Computed values

At the MS-PBEl level, Al2PAs (I-42d) shows an orientationally averaged effective hole mass (harmonic average) of 0.325 m₀.
According to r2SCAN, ordered In1.5Ga2.5C3 (Pm) has a mean atomic volume of 15 A^3/atom.
At the HSE06 level, a substitutional calcium impurity at the magnesium site in intermetallic MgWRh6 (P4/mmm) (1 in 4) (remark: doubtful: it includes the strain energy of another functional's geometry) shows a ΔE_sub of 1.0 eV.
At the MACE-MPA-0+D3(BJ) (machine-learned potential) level, intermetallic TiVCoAl (F-43m) shows a B_0 of 187 GPa.
At the PBEsol+DMFT level, a substitutional zinc impurity at the manganese site (site 2 of 2) in intermetallic Mn3CuAl4 (P4/mmm) (1 in 12) shows a largest long-lived d-shell local moment in the paramagnetic state of 2.283 Bohr magnetons and a maximum short-time (τ = 0) d-shell moment of 2.766 Bohr magnetons.
At the PBEsol level, intermetallic Mg5In (Amm2) shows a mean atomic volume of 22 A^3/atom.
At the LDA level, ordered Cs0.5K0.5OsF6 (R-3m) shows a magnetic moment per atom of 0.4 μB/atom.
According to r²SCAN+rVV10, a neutral Y vacancy in a sheet of YBr3 (32-atom cell) has a total spin moment m_s of the cell of 3 Bohr magnetons and a maximum local spin moment of 0.428 Bohr magnetons.